First-principles data

DFT-PBE gives Nb2WTaMo in Amm2 a volume of 17.1 Å³ per atom. HSE06@PBE predicts that Mg₂Be₄P₃N in Cm, monoclinic has a calculated band gap of 1.25 eV. DFT-PBE gives the (100) surface of Na3Ag2Cl5 in C2/m (5.7 Å film) an electron affinity of 3.85 eV. DFT-PBEsol gives a (100) thin film of Ga₂Al₂P₃Cl₃ (thickness ≈ 10 Å, indices referred to the ordered cell) a lattice constant a of 6.143 Å, a lattice constant b of 6.320 Å, a mean distance to the nearest neighbour of 2.345 Å and a height between the outermost atoms of 8.926 Å. optB88-vdW predicts that a (112̄0) thin film of ScBC (~7 Å thick, outermost Sc replaced by Hf) has a density of states within about 0.2 eV of the Fermi level of 0.257 states/eV per atom. DFT-PBEsol gives ordered Zr₀.₅Ti₀.₅Si(010) in Pmc2₁, orthorhombic (5.2-Å-thick slab) a calculated band gap of 0.00 eV. DFT (r2SCAN) gives a neutral O interstitial in B-Ta2O5 in C2/c (28-atom cell, Ta-rich) a formation energy of 6.20 eV. HSE06+D3(BJ) predicts that ordered Sn₀.₅Ge₀.₅N(010) in Ima2, orthorhombic (7.7-Å-thick slab) has a calculated smallest direct gap of 2.539 eV. DFT (LDA) gives an atomically thin sheet of InSbTe₃ in R3m, rhombohedral (1 ML) (remark: doubtful) an electron affinity of 5.15 eV. DFT (LDA) predicts that an atomically thin sheet of HfSSe in P3m1, trigonal (3 monolayers) (remark: doubtful) has an electron affinity of 5.36 eV. PBEsol+D3 predicts that tin replacing indium in InF₃ (indium(III) fluoride) in R3̄c, rhombohedral (substitution level 1/8) (remark: doubtful) has a net spin moment of the cell of 0.407 μB and a largest spin moment on one atom of 0.117 μB. optB88-vdW gives W₃Ni(111) in Pm3̄m, cubic (8.9-Å-thick slab) a work function of 5.25 eV. r2SCAN+SOC predicts that carbon replacing nitrogen in AlIn₃NSb₃ in R3m, rhombohedral (at a (0001) biaxial strain of +1.2% (ordered structure's axes), site fraction 1/4) (remark: doubtful: it includes the strain energy of another functional's geometry) has a substitution energy of 1.47 eV. DFT-PBEsol predicts that Y₂Sc₂Si₃(112̄0) in P6̄m2, hexagonal (11.8-Å-thick slab) has a density of states within about 0.2 eV of the Fermi level of 0.673 states/eV per atom. DFT (LDA) predicts that Ni in Fm-3m has a net magnetic moment of 0.61 μB per atom. In the lab, Ni (Fm-3m) shows a saturation moment per atom of 0.6 μB (bulk). DFT (LDA) predicts that Sc₂InN₃(110) in I4/mmm, tetragonal (4.5-Å-thick slab) has an ionization potential of 4.27 eV.